## the gas-phase dissociation W(CO)2(N2)⁺ → W(CO)(N2)⁺ + CO
ωB97M-V//ωB97X-D3(BJ) results
remark: not checked against measurements; unsure, as CCSD(T) disagrees
dissociation energy at 0 K: 1.63 eV

## gas-phase dissociation LaH(vinyl)2⁻ → LaH(vinyl) + C2H3⁻
ωB97M-V//ωB97X-D3(BJ) results
remark: not checked against measurements
dissociation energy at 0 K: 3.21 eV

## gas-phase dissociation AlH3(NMe3)⁺ → AlH3 + NMe3⁺
ωB97M-V//ωB97X-D3(BJ) results
remark: not checked against measurements
dissociation energy at 0 K: 0.46 eV

## the gas-phase dissociation GeCl(NMe2)⁺ → Ge(NMe2) + Cl⁺
ωB97M-V//ωB97X-D3(BJ) results
remark: not checked against measurements
dissociation energy at 0 K: 8.87 eV

## cleavage of free RuCl(CO)⁺ into RuCl and CO with the charge remaining on RuCl
ωB97M-V//ωB97X-D3(BJ) results
remark: not checked against measurements
dissociation energy at 0 K: 1.39 eV

## gas-phase dissociation NiCl2(OMe2)⁺ → NiCl(OMe2) + Cl⁺
ωB97M-V//ωB97X-D3(BJ) results
remark: not checked against measurements; the double hybrid and the other functionals disagree; a ground state's spin is unsure; spin-contaminated
dissociation energy at 0 K: 6.56 eV

## FeF2⁻ + F dissociation channel of isolated FeF3⁻
ωB97M-V//ωB97X-D3(BJ) results
remark: not checked against measurements; unsure, as CCSD(T) disagrees
dissociation energy at 0 K: 5.38 eV

## gas-phase unimolecular decomposition of the MoH(CO)3 cation to Mo(CO)3 + H⁺
ωB97M-V//ωB97X-D3(BJ) results
remark: not checked against measurements
dissociation energy at 0 K: 8.21 eV

## loss of SH⁺ from gaseous Sc(SH)2⁺ to leave neutral Sc(SH)
ωB97M-V//ωB97X-D3(BJ) results
remark: not checked against measurements; a ground state's spin is unsure; spin-contaminated
dissociation energy at 0 K: 7.35 eV

## I⁻ formation from gas-phase SeI3⁻ by neutral loss of SeI2
ωB97M-V//ωB97X-D3(BJ) results
remark: not checked against measurements
dissociation energy at 0 K: 1.05 eV

## gas-phase unimolecular decomposition of the BrCN cation to CN + Br⁺, parent molecule: cyanogen bromide
ωB97M-V//ωB97X-D3(BJ) results
remark: not checked against measurements
dissociation energy at 0 K: 4.01 eV

## gas-phase unimolecular decomposition of the GeH2Cl2 cation to GeH2Cl + Cl⁺
ωB97M-V//ωB97X-D3(BJ) results
remark: not checked against measurements
dissociation energy at 0 K: 6.15 eV

## gas-phase dissociation HfH(iPr)3⁻ → Hf(iPr)3⁻ + H
ωB97M-V//ωB97X-D3(BJ) results
remark: not checked against measurements; the ion is at best metastable
dissociation energy at 0 K: 3.09 eV

## Cl loss from TaCl5(NH3)⁺ to give TaCl4(NH3)⁺ in the gas phase
ωB97M-V//ωB97X-D3(BJ) results
remark: not checked against measurements
dissociation energy at 0 K: 0.67 eV

## gas-phase dissociation SnF4(PH3)⁺ (in loosely held pieces) → SnF3(PH3) + F⁺
ωB97M-V//ωB97X-D3(BJ) results
remark: not checked against measurements
dissociation energy at 0 K: 12.14 eV

## O⁻ formation from gas-phase PtO(OH)⁻ by neutral loss of Pt(OH)
ωB97M-V//ωB97X-D3(BJ) results
remark: not checked against measurements; unsure, as CCSD(T) disagrees
dissociation energy at 0 K: 5.52 eV

## gas-phase unimolecular decomposition of the BBrI cation to BI + Br⁺
ωB97M-V//ωB97X-D3(BJ) results
remark: not checked against measurements
dissociation energy at 0 K: 7.66 eV

## the gas-phase dissociation OEt⁻ → MeCHO + H⁻, parent molecule: ethoxyl radical
ωB97M-V//ωB97X-D3(BJ) results
remark: not checked against measurements
dissociation energy at 0 K: 1.50 eV

## gas-phase dissociation GeH3(OMe)⁺ → GeH2(OMe)⁺ + H
ωB97M-V//ωB97X-D3(BJ) results
remark: not checked against measurements
dissociation energy at 0 K: 1.21 eV

## gas-phase dissociation WF6(NHMe2)⁺ (in loosely held pieces) → WF5(NHMe2)⁺ + F
ωB97M-V//ωB97X-D3(BJ) results
remark: not checked against measurements
dissociation energy at 0 K: 3.20 eV

## gas-phase unimolecular decomposition of the SnF2I cation to SnF2 + I⁺
ωB97M-V//ωB97X-D3(BJ) results
remark: not checked against measurements
dissociation energy at 0 K: 1.80 eV

## gas-phase dissociation Ta(NtBu)(OH)2⁺ → Ta(NtBu)(OH) + OH⁺
ωB97M-V//ωB97X-D3(BJ) results
remark: not checked against measurements; spin-contaminated
dissociation energy at 0 K: 11.50 eV

## I⁻ formation from gas-phase InOI⁻ by neutral loss of InO
ωB97M-V//ωB97X-D3(BJ) results
remark: not checked against measurements
dissociation energy at 0 K: 1.21 eV

## gas-phase dissociation MoMeF4⁺ → MoMeF3 + F⁺
ωB97M-V//ωB97X-D3(BJ) results
remark: not checked against measurements; a ground state's spin is unsure
dissociation energy at 0 K: 12.09 eV